Simulation summary

Formula & Space group & System & Functional & Remark & Result \\
\hline
o-hafnium(IV) oxide & Pca21, #29 & Si_Hf-Ta_Hf, charge -2, spin 1/2, about C1 symmetry, nucleus: O with 2 Hf at 2.01 to 2.21 Å and 1 Ta at 2.09 Å, 2.09 Å from the atom with the most spin & DD-PBE0 on HSE06 geometries & the electron may be partly the host's own & isotropic hyperfine parameter a for ¹⁷O 3.10 MHz; anisotropic part b of the ¹⁷O hyperfine interaction (A∥ = a_iso + 2b) -3.09 MHz; net unpaired spin inside the atomic Voronoi polyhedron 0.032 electrons \\
initially bare Au(100), after adsorbing 8.9 Cl per nm² & - & reaction HCl(g) → Cl(surface) + 1/2 H2(g), 1.34 nm² cell & RPBE//r2SCAN+rVV10 & r2SCAN+rVV10 missed its lab check; a rebuilt layer, which a real surface needn't reach & mean energy change of the reaction on going from zero to this coverage 0.39 eV \\
an extra Ag atom in amorphous SiOCN with 11% H & - & charge -1, Fermi level at mid-gap, mean over cells' lowest sites & r2SCAN+rVV10 on r2SCAN geometries & not checked against measurements; the glass is a bond-switching model & incorporation energy with respect to bulk Ag 2.19 eV; E_sol (ref. free Ag atom) -0.98 eV \\
aqueous cleavage of the Al-O bond of [Al(OH)3-OSi(OH)3]⁻ (a cluster model of a silicate of Al) by H2O2 (keeping its O-O bond) & - & 3 further explicit waters, etchant at 1 mol/L, a path on which the metal first binds the new group & ωB97M-V/C-PCM//B3LYP-D4 & this method missed its lab check; includes the metal's uptake of water; the metal may hold too few waters; forms with a further bridge, which can be much lower, were left out & G(TS1) − G(separated reactants) for Al–O bond formation with H transfer at 25 °C 51.5 kJ mol⁻¹ \\
isolated Fe adatom at the A-type step (square microfacet) of Ru(0001) & - & - & transition-state theory on RPBE with PBEsol's prefactor & the same calculation in r2SCAN+rVV10 missed its lab check on barriers & hopping rate per path along the step edge, at its foot, at 25 °C 81 s⁻¹; hopping rate per path along the step edge, at its foot, at 100 °C 13000 s⁻¹; hopping rate per path along the step edge, at its foot, at 250 °C 3.9e+06 s⁻¹; hopping rate per path along the step edge, at its foot, at 400 °C 9.6e+07 s⁻¹ \\
β-Si3N4(0001) surface with 6.0 NH2/nm² and 6.0 NH/nm² & - & reaction N-Ta(NMe2)4* + N2H4 → N-Ta(NMe2)3(NHNH2)* + HNMe2 (co-reactant's ligand exchange; following N-H* + Ta(NMe2)5 → N-Ta(NMe2)4* + HNMe2; the grafted Ta is bonded to one NH of the surface), 1.50 nm² cell & HSE06-D3(BJ)//r2SCAN+rVV10 & not checked against measurements & energy of adsorption of the unreacted species (exothermic taken as negative) -0.53 eV; energy of reaction ΔEr (reactants and products both separated) 0.42 eV; overall reaction energy at the most favourable site found (isolated reactants → isolated products) -0.37 eV; reaction energy from isolated reactants to adsorbed products (before desorption) 0.41 eV; desorption energy of the gas-phase product 0.01 eV \\
ordered Hf0.5Zr0.5O2 & Pc, #7 & Al_Hf-W_Hf, polar orthorhombic phase, Hf and Zr in alternate (001) planes, charge 0, spin 1/2, about C1 symmetry, nucleus: W with 7 O at 1.89 to 2.29 Å, part of the defect and with the most spin & PBEsol on HSE06 geometries & - & net unpaired spin inside the atomic Voronoi polyhedron 0.678 electrons \\
tungsten hemicarbide & P-31m, #162 & La diffusing by the vacancy mechanism, on W's site, paired with a vacancy of W & PBEsol on r2SCAN geometries & not checked against measurements & impurity–vacancy binding energy (positive if attractive) 2.38 eV \\
iridium monosilicide & Pnma, #62 & bound F–vacancy pair, with the vacancy on the Ir site,, F next to 1 Si and 1 Ir & DFT-r2SCAN & - & q_Bader(F) -0.86 e; QTAIM atomic basin volume of F 10.1 Å3 \\
the gas-phase protolysis HfI4 + CH3SH → Hf(CH3S)I3 + HI & - & - & transition-state theory with Eckart tunneling on r2SCAN-D4//ωB97X-D3(BJ) & the same calculation in ωB97M-V missed its lab check on rates & log₁₀ of the second-order rate constant (cm³ molecule⁻¹ s⁻¹) in the infinite-pressure limit at 100 °C -22.4; log₁₀ of the second-order rate constant (cm³ molecule⁻¹ s⁻¹) in the infinite-pressure limit at 200 °C -20.6; log₁₀ of the second-order rate constant (cm³ molecule⁻¹ s⁻¹) in the infinite-pressure limit at 300 °C -19.3; log₁₀ of the second-order rate constant (cm³ molecule⁻¹ s⁻¹) in the infinite-pressure limit at 400 °C -18.4 \\
ζ-diniobium pentoxide & - & point defect Cu_Nb & G₀W₀@r2SCAN + r2SCAN relaxation energies & less sure for a partly filled d or f shell; the host's gap is unsure; a doubtful quasiparticle; not converged with the cell's size; not checked against measurements & (4-/3-) thermodynamic transition level above the valence band edge 4.14 eV \\
Mo-Al compound Mo3Al & Pm-3n, #223 & point defect Zn_Mo & RPBE on r2SCAN geometries & not checked against measurements & dissolution energy of Zn with elemental bulk Zn and Mo as reference states 1.58 eV \\
amorphous Si2N2O with 1.7 NH2, 3.4 OH and 3.4 NH per nm² & - & etch step (*NH)(*O)SiF2 + HF(g) + HF(g) → (*NH)SiF3 + *OH + HF(g) (HF breaking the Si-O back bond, with a second HF as the proton's relay; once the site has reacted with 1 HF), at the Si that starts bonded to F at 1.58, F at 1.60, O at 1.62 and N at 1.68 Å, whose 1.62 Å bond breaks, 1.18 nm² cell & r2SCAN+rVV10 & not checked against measurements; a proton is already shared or passed in the adsorbed state; one patch of a glass that a learned potential made; one site of one small amorphous model; the surface is metastable, as it has a lower form & pre-reaction coadsorption energy of the two molecules (negative values indicate binding) -1.75 eV \\
wurtzite gallium mononitride & - & Fe_Ga-Be_i, charge +1, spin 2, about Cs symmetry, nucleus: Ga with 4 N at 1.92 to 1.96 Å, 3.23 Å from the atom with the most spin & DFT-HSE06 & the isotropic part lacks core polarization & ⁶⁹Ga isotropic hyperfine coupling 12.4 MHz; b(⁶⁹Ga) (axial hf term, A∥ = a + 2b) 1.10 MHz \\
interstitial H near the interface of amorphous Al2O3 on ZnO(11-20) & - & 2.7 Å into the amorphous Al2O3 from interface 1, bonded to 1 O at charge +1, bonded to 2 Al at charge -1 & TASK & one site in one model; shallow levels aren't counted & stable charge state q for EF anywhere in the ZnO band gap 1 e \\
hafnium metal & P63/mmc, #194 & point defect Os_Hf & PBEsol on r2SCAN geometries & not checked against measurements & heat of solution of Os from bulk osmium 0.36 eV \\